First-principles data

[DFT-HSE06] InPd4La2Ge3 (space group P-4m2), neutral vacant Pd site (VPd) (site 2 of 3), 30 atoms per supercell, pure elements as reference (remark: doubtful: it includes the strain energy of another functional's geometry): formation energy E_f = 2.06 eV
[DD-RSH-CAM] BeCd2HgTe4 (space group Pmm2): computed largest gap near E_F = 1.328 eV, computed E_LUMO − E_HOMO = 1.328 eV
[DFT (LDA)] potassium hexafluoroarsenate(V) (space group C2/m), (001) facet, 8.4 Å thick film: electron affinity χ = 4.45 eV
[DFT (LDA)] InIr2W (space group P4/mmm): DOS near E_F (about ±0.2 eV) = 0.444 states/eV per atom, ⟨v_F⟩ = 6.894 10⁵ m/s
[DFT (LDA)] (010) GaCrAg2F8 surface (space group Cmmm), 3.8 Å thick film: electron affinity χ = 5.33 eV
[DFT (LDA)] La6Sb2AsTe3 (space group P-1), neutral As antisite on the Sb site (AsSb), 36 atoms per supercell, pure elements as reference (remark: doubtful: it includes the strain energy of another functional's geometry): formation energy E_f = -0.38 eV
[DFT-PBEsol] Zr5Si4 (space group P63/mcm), Ge-on-Si substitution (GeSi) (13-fold site), 1 of 16 replaced: DOS near E_F (about ±0.4 eV) = 0.518 states/eV per atom
[DFT-HSE06] Ni5V, (110)-oriented slab, ~9 Å slab cut parallel to the {311} planes of the cubic parent structure: DOS near E_F (about ±0.2 eV) = 0.497 states/eV per atom
[DFT-PBEsol] CsRb4Br5 (space group Immm): θ_D^el = 131.7 K
[vdW-DF3-opt2] Pt2YGe2 (space group P4/nmm), neutral C interstitial (C_{i}), 30 atoms/cell: DOS near E_F (about ±0.4 eV) = 0.448 states/eV per atom
[r²SCAN+D3(BJ)-ATM] Au2Cu3AgIn8 (space group P1) (remark: doubtful: it includes the strain energy of another functional's geometry): mixing energy relative to AuAg2In4 and AuCu2In4 in the C2/m structure = 9.166 meV atom⁻¹
[DFT-r2SCAN] In4NAs3 (space group Amm2): lattice parameter along the a axis = 4.109 Å, lattice parameter b = 8.280 Å, lattice constant c = 11.68 Å
[DFT (LDA)] ZnAgPd2 (space group Fm-3m), neutral vacant Zn site (VZn), 32 atoms/cell: DOS near E_F (about ±0.4 eV) = 0.242 states/eV per atom
[r²SCAN+D3(BJ)] wolframite-type magnesium wolframate, Ti-on-W substitution (TiW), 1 of 8 replaced: M_tot per cell = 2 μB, maximum spin magnetic moment on a single atom = 0.788 μB
[HSE03] TaHfSe (space group P4/nmm), two-dimensional (2D) nanosheet, 2-layer: DOS near E_F (about ±0.2 eV) = 0.501 states/eV per atom
[r²SCAN+D3(BJ)] Sr2Ba3Sb3 (space group P63/mcm), neutral Ba antisite on the Sr site (BaSr), 32 atoms per supercell, pure elements as reference: formation energy E_f = -0.08 eV
[DFT-r2SCAN] (010) Ni3Pt2Co surface (space group Cm), 6.6 Å thick film: mean nearest-neighbour (NN) spacing = 2.461 Å, geometric slab thickness excluding atomic radii = 5.244 Å, minimum interatomic distance = 2.393 Å
[DFT-HSE06] Mo4SSe2Te5 (space group P3m1), neutral Se vacancy (site 2 of 2), 36-atom cell (remark: doubtful): M_tot per cell = 0.500 μB, maximum spin magnetic moment on a single atom = 0.172 μB
[DFT-HSE06] (100) ordered CdS0.4Se0.6 surface (space group C2), 14.2 Å thick film: surface formation energy = 0.68 J/m^2
[DFT-HSE06] PtRb2H6 (space group Fm-3m): computed largest gap near E_F = 5.116 eV, computed E_LUMO − E_HOMO = 5.116 eV
[DFT-PBEsol] ordered HfS1.5Te0.5, neutral vacant S site (VS) (site 1 of 3) in a sheet, 36 atoms/cell (remark: doubtful): workfunction = 4.72 eV
[DFT-r2SCAN] V8Rh (space group I4/mmm), Hf substituting for V (next to 8 V), 1 in 24: DOS near E_F (about ±0.4 eV) = 1.088 states/eV per atom
[DFT-PBEsol] Ir5Ti6 (space group Cmmm), neutral Ir interstitial (Ir_{i}), Ir-rich limit, 33-atom supercell: formation energy E_f = -1.64 eV
[DFT-PBEsol] MgPdF6 (space group R-3), Be substituting for Mg, 1 in 4: computed largest gap near E_F = 1.736 eV, computed E_LUMO − E_HOMO = 1.736 eV